Compound	Symmetry	Case	Theory	Remark	Result
GaAl7	No. 65	uniaxial [010] strain of -2%	DFT (PBEsol)	-	lattice constant b 11.14 Å; density 3.301 g/cm³
Ge2OF2	No. 12	-	r2SCAN+rVV10	doubtful: two programs disagree under rev-vdW-DF2	lattice constant b 7.672 Å; mean distance to the nearest neighbour 1.912 Å; longest distance from Ge to its first shell of neighbours 1.925 Å